DFT results

TASK run on orthorhombic O6SSb2 (Ccce) finished: absorption edge at α = 10 μm⁻¹ = 4.043 eV, power reflection coefficient at 589 nm = 14.14 %, real refractive index (589 nm) = 2.205, Im(ñ) at 589 nm = 0.000, real refractive index (193 nm) = 2.440, Im(ñ) at 193 nm = 1.200
GGA-PBEsol run on orthorhombic Ba3PSb (Pmmn) finished: absorption edge at α = 10 μm⁻¹ = 1.469 eV, power reflection coefficient at 589 nm = 40.22 %, real refractive index (589 nm) = 3.493, Im(ñ) at 589 nm = 1.785, real refractive index (193 nm) = 0.970, Im(ñ) at 193 nm = 1.693
HSE run on orthorhombic BaCuLuS3 (Cmcm) finished: absorption edge at α = 10 μm⁻¹ = 4.093 eV, power reflection coefficient at 589 nm = 19.02 %, real refractive index (589 nm) = 2.547, Im(ñ) at 589 nm = 0.000, real refractive index (193 nm) = 2.400, Im(ñ) at 193 nm = 1.226
DD-r²SCANH run on hexagonal radium oxide (P6_3/mmc) finished: absorption edge at α = 10 μm⁻¹ = 5.045 eV, power reflection coefficient at 589 nm = 11.21 %, real refractive index (589 nm) = 2.007, Im(ñ) at 589 nm = 0.000, real refractive index (193 nm) = 2.551, Im(ñ) at 193 nm = 0.629